K$_2$CdSnS$_4$ (#121) by vdW-DF-cx (remark: doubtful: it includes the strain energy of another functional's geometry) -> formation energy per atom -1.0 eV atom⁻¹
CrSeBr (#59), two-dimensional structure, 1-layer-thick film by rVV10 -> E$_{vac}$ − E$_{VBM}$ 6.0 eV
CsTlF2 (C2/m), (001) surface, 10.8 Å film by DFT-PBEsol -> calculated smallest valence-to-conduction band gap at the same k-point 3.548 eV
SnSi6C (Cm), (010) surface, 5.5 Å film by DFT-HSE06 -> E$_{vac}$ − E$_{CBM}$ 4.7 eV